Simulation summary

step RuCl₂(CO)₃* + B* → RuCl(CO)₃* + BCl* on Ru(0001) with a preadsorbed B coverage of 23.9 nm⁻², supercell area of 1.59 nm² by RPBE//rev-vdW-DF2 (remark: the barrier may be too high, as the path starts above the reactants' lowest state; the surface itself rearranges; the layer rearranges into a higher form than its reference, and a lower one may exist; the search may have missed a lower arrangement of the layer; the clean surface's cell may differ in width) → ΔE_TS relative to the clean surface (gas-phase reference for both) 2.47 eV
dissociation of adsorbed HCOOH into adsorbed HCOO and H on Ir(211) at an EtCp precoverage of 1.6 nm⁻², supercell area of 1.82 nm² by RPBE//rev-vdW-DF2 (remark: the clean surface's cell may differ in width) → ΔE_TS relative to the clean surface (gas-phase reference for both) 0.03 eV
the reaction TaI5* → TaI4* + I* on Al-terminated Al3Ta(110) precovered with 5.0 C2H5 per nm², 1.4 nm² cell by rev-vdW-DF2 (remark: this method missed its lab check on clean surfaces' barriers; the layer rearranges into a higher form than its reference, and a lower one may exist; it binds differently on the clean surface) → ΔE_TS relative to the clean surface (gas-phase reference for both) 2.29 eV
loss of one Cl from adsorbed Mo((CH₃)₃CN)2Cl₂ to give adsorbed Mo((CH₃)₃CN)2Cl and an adsorbed Cl atom on Mo(110) carrying 11.4 H per nm², supercell area of 1.75 nm² by optB88-vdW//rev-vdW-DF2 (remark: the same calculation in rev-vdW-DF2 missed its lab check on clean surfaces' barriers; the barrier may be too high, as the path starts above the reactants' lowest state; the clean surface's value is doubtful) → ΔE_TS relative to the clean surface (gas-phase reference for both) 1.61 eV
dissociation of adsorbed Si₂Cl₆ into adsorbed SiCl₂SiCl₃ and Cl on Co/Si-terminated CoSi(100) at a preadsorbed Si coverage of 13.7 nm⁻², supercell area of 1.17 nm² by r2SCAN+rVV10//rev-vdW-DF2 (remark: the same calculation in rev-vdW-DF2 missed its lab check on clean surfaces' barriers; the slab's lower magnetic state isn't used; it binds differently on the clean surface) → ΔE_TS relative to the clean surface (gas-phase reference for both) 1.51 eV
the reaction TaI5* → TaI4* + I* on Si-terminated TaSi2(10-12) precovered with 3.9 N(CH3)2 per nm², 1.53 nm² cell by rev-vdW-DF2 (remark: this method missed its lab check on clean surfaces' barriers; the surface itself rearranges; the clean surface was searched harder than the layer; it binds differently on the clean surface; the clean surface's value is doubtful) → ΔE_TS relative to the clean surface (gas-phase reference for both) 2.29 eV
the reaction Rh(CH2CHCHCH2)(Cp)* → Rh(Cp)* + CH2CHCHCH2* on Rh(111) precovered with 5.7 NH per nm², 1.57 nm² cell by rev-vdW-DF2 (remark: this method missed its lab check on clean surfaces' barriers; the barrier may be too high, as the path starts above the reactants' lowest state; the saddle has no imaginary mode on a rigid slab; DFT didn't follow the whole path; the clean surface's value is doubtful) → ΔE_TS relative to the clean surface (gas-phase reference for both) 2.10 eV
reaction AlCl3* → AlCl2* + Cl* on Al-terminated γ-TiAl(110) precovered with 4.4 N(CH3)2 per nm², supercell area of 1.37 nm² by rev-vdW-DF2 (remark: this method missed its lab check on clean surfaces' barriers; the saddle has no imaginary mode on a rigid slab; the layer rearranges into a higher form than its reference, and a lower one may exist; it binds differently on the clean surface) → ΔE_TS relative to the clean surface (gas-phase reference for both) 1.15 eV
reaction SiH₃CH₃* → CH₃* + SiH₃* on Si-terminated tetragonal MoSi₂(112) precovered with 19.4 Mo per nm², supercell area of 1.24 nm² by rev-vdW-DF2 (remark: this method missed its lab check on clean surfaces' barriers; the clean surface was searched harder than the layer; it binds differently on the clean surface) → ΔE_TS relative to the clean surface (gas-phase reference for both) -2.63 eV
reaction Ti(N(CH3)2)3(Cp)* → Ti(N(CH3)2)3* + (Cp)* on Si-terminated C54-TiSi2(111) precovered with 2.8 (Cp) per nm², supercell area of 1.82 nm² by optB88-vdW//rev-vdW-DF2 (remark: the same calculation in rev-vdW-DF2 missed its lab check on clean surfaces' barriers; it binds differently on the clean surface) → ΔE_TS relative to the clean surface (gas-phase reference for both) 1.83 eV
the reaction SiH3CH3* → CH3* + SiH3* on Si-terminated PtSi(011) (axes b < a < c) precovered with 15.8 Si per nm², 1.58 nm² cell by optB88-vdW//rev-vdW-DF2 (remark: the same calculation in rev-vdW-DF2 missed its lab check on clean surfaces' barriers; the search may have missed a lower arrangement of the layer; it binds differently on the clean surface) → ΔE_TS relative to the clean surface (gas-phase reference for both) 0.49 eV
reaction SiH₂Cl₂* → SiH₂Cl* + Cl* on Si-terminated NbSi₂(101̄2) precovered with 3.9 N(CH₃)₂ per nm², supercell area of 1.53 nm² by rev-vdW-DF2 (remark: this method missed its lab check on clean surfaces' barriers; the barrier may be far too high, as the path may not begin at the reactant's lowest pose; the layer rearranges into a higher form than its reference, and a lower one may exist; getting through the layer probably has a higher barrier; the saddle is mainly another motion than the bond's breaking; it binds differently on the clean surface; further bonds break past the saddle) → ΔE_TS relative to the clean surface (gas-phase reference for both) 0.82 eV
reaction ScCp2Cl* → Sc(cyclo[CCHCHCHCH])CpCl* + H* on Al/Sc-terminated Al3Sc(111) precovered with 6.9 Cl per nm², supercell area of 2.03 nm² by optB88-vdW//rev-vdW-DF2 (remark: the same calculation in rev-vdW-DF2 missed its lab check on clean surfaces' barriers) → ΔE_TS relative to the clean surface (gas-phase reference for both) 0.72 eV